## C15H12BrFN2O4 (space group P1)
HSE06 results
calculated Eg^dir: 3.94 eV
calculated band gap with SOC: 3.90 eV

## CrIr5Rh2 (space group I4/mmm)
r2SCAN results
plasma energy ħω_p: 7.09 eV
RMS Fermi velocity: 5.45 ×10⁵ m/s
bulk resistivity × electron mean free path: 5.91 ×10⁻¹⁶ Ω m²
ħω_p,min: 6.14 eV
largest intraband plasma frequency: 7.52 eV
resistivity–mean free path product along the best axis: 5.28 ×10⁻¹⁶ Ω m²